La2Pt4GaAl3 in P-4m2, #115
functional: optB86b-vdW
D(E) averaged from about 0.4 eV below to about 0.4 eV above EF: 0.699 states/eV per atom

MAX-phase Mo2GaC, magnesium dopant on a gallium site, on 1 of 8 sublattice sites
functional: DFT-PBEsol
D(E) averaged from about 0.4 eV below to about 0.4 eV above EF: 0.564 states/eV per atom

TiV2NbO8 in Pm, #6, sulfur dopant on an oxygen site (site 4 of 8), on 1 of 16 sublattice sites
functional: DFT-PBEsol
D(E) averaged from about 0.4 eV below to about 0.4 eV above EF: 0.306 states/eV per atom
spin polarization around the Fermi energy: 43.39 %
total spin moment per cell: 4.025 Bohr magnetons
largest single-site spin moment (m_max): 0.879 Bohr magnetons

Zr4AuSnC2 in P-6m2, #187, neutral carbon-site vacancy, simulation box of 32 atoms
functional: hybrid DFT (HSE06)
D(E) averaged from about 0.4 eV below to about 0.4 eV above EF: 0.453 states/eV per atom

SnTe2 in Pa-3, #205, antimony dopant on a tellurium site, on 1 of 16 sublattice sites
functional: DFT (r2SCAN)
remark: doubtful: the average over energy may be far from the value at the Fermi level itself, and can even change the other way
D(E) averaged from about 0.4 eV below to about 0.4 eV above EF: 0.223 states/eV per atom

Sc5CN4 in I4/m, #87, neutral nitrogen-site vacancy, simulation box of 30 atoms
functional: HSE12s
remark: doubtful: the average over energy may be far from the value at the Fermi level itself, and can even change the other way
D(E) averaged from about 0.4 eV below to about 0.4 eV above EF: 0.058 states/eV per atom

AgAl4 in I4/m, #87, lead dopant on an aluminum site (site 1 of 2), on 1 of 32 sublattice sites
functional: optB88-vdW
D(E) averaged from about 0.4 eV below to about 0.4 eV above EF: 0.375 states/eV per atom

NbWSe4 in Pmma, #51
functional: rVV10
D(E) averaged from about 0.4 eV below to about 0.4 eV above EF: 0.524 states/eV per atom
Hill-averaged shear modulus GH: 26.98 GPa
Hill-averaged Young's modulus: 68.47 GPa
highest phonon frequency at q = 0 for the cell used in the calculation: 294.1 cm-1
isotropic Poisson ratio (VRH): 0.269